Simulation summary

Zn5S4Se (space group R3m, no. 160) by Stillinger-Weber (force field) → volume per atom 20.4 A^3/atom
MnCo2 (space group Fd-3m, no. 227) by SevenNet-0 (machine-learned potential) → lowest q = 0 optical phonon frequency ν_opt (minus sign if imaginary) 28.93 cm^-1
Au4Ag2ZnCd (space group I4/mmm, no. 139) by HSE06 → compression modulus 112 GPa
Ni6Ga4MgAl (space group I4/mmm, no. 139) by PBEsol → formation energy per atom -0.43 eV/atom